* trigonal Zn$_2$Ga$_2$S$_2$Se$_3$ (space group P$\bar{3}$m1): rev-vdW-DF2 c$_{13}$ 15.26 GPa, c$_{33}$ 59.03 GPa, c$_{44}$ 14.43 GPa, Poisson's ratio ν$_H$ in the Hill approximation 0.267